We ran r²SCAN on Ga₅BP₄Sb₂ [#156] and found that its calculated band gap is 0.00 eV.

When TaS₂ [#166] (at 2 GPa) is calculated with HSE06+D3(BJ), the calculated band gap is 0.00 eV.

We ran GGA-PBEsol on Mg₃Y₄Sn [#166] (-0.8% uniaxial strain along [11-20]) and found that its volume is 25.8 Å³/atom.

We ran GGA-PBEsol on Fe₄PtNi [#65] (-0.8% biaxial strain in the (001) plane) and found that its volume is 11.8 Å³/atom.

We ran r2SCAN-L on C6H6IAs [P21/m] (remark: doubtful) and found that its hole mass (harmonic mean over directions) is 3.179 m_e.

When CoBiS₃ [#12] is calculated with LDA (remark: without LO-TO splitting), the top optical phonon is 387 cm-1.

When ZrTiGe₂O₈ [#82] (+2.4% biaxial strain in the (001) plane, other dimensions held) is calculated with r²SCAN, the hole mass (harmonic mean over directions) is 1.003 m_e, the energy relative to the unstrained cell is 21.08 meV/atom and the mean in-plane stress, positive in tension is 13.39 GPa.

When Pb₂Zn₂SSe₃ [#8] is calculated with B3PW91, the calculated smallest direct gap is 1.340 eV.